Calculated properties

Task: estimate the r2SCAN+rVV10 result for Br₃CrK in Pnma, No. 62.
Answer: net magnetization 0.80 μ_B/atom

Task: estimate the DFT (r2SCAN) result for ZnCoSe2 in P-4m2.
Answer: calculated band gap E_g 1.00 eV

Task: estimate the DFT (r2SCAN) result for C₃Ta₃W in P4/nmm, No. 129.
Answer: heat of formation -0.59 eV atom⁻¹

Task: estimate the hybrid DFT (HSE06) result for BaInS2Cl in Pmc21.
Answer: calculated E_g (direct) 2.94 eV

Q: What does hybrid DFT (HSE06) give for NaLiEr2Te4 in R-3m (remark: 4f levels left out)?
A: The calculated E_g (direct) is 2.72 eV.

Task: estimate the hybrid DFT (HSE06) result for NaLuO2 in I41/amd.
Answer: calculated E_g (direct) 5.62 eV, crystal density 7.41 g/cm^3 and E_compound − E_competing phases 14 meV atom⁻¹

Task: estimate the hybrid DFT (HSE06) result for AsMgRb in P4/nmm, No. 129.
Answer: calculated band gap E_g 1.78 eV

Q: What does r2SCAN+U give for CoFe₃O₇Rb in P3, No. 143?
A: The heat of formation is -1.53 eV atom⁻¹.